Calculations on H6InGaN2F6 [Cm] with DFT (LDA) (remark: doubtful: it includes the strain energy of another functional's geometry) yield a mixing energy relative to H3GaNF3 and H3InNF3 in the Aem2 structure of -1.362 meV atom⁻¹.